crystal  space group  case  theory  total magnetic moment per atom [μB/atom]
trigonal UCu₂As₂  P-3m1, #164  (11-20) slab, d_slab = 6.0 Å  PBEsol+SOC  0.3
tetragonal EuNiGe₃  I4mm, #107  (100) slab, d_slab = 6.4 Å  DFT-HSE06  1.4
Mn6Ge2P  P-62m  (10-10) surface, 10.9 Å film  DFT-r2SCAN  2.1
monoclinic Mo₄ReS₉Te  Cm, #8  ultrathin sheet, 1-layer  DFT (LDA)  0.0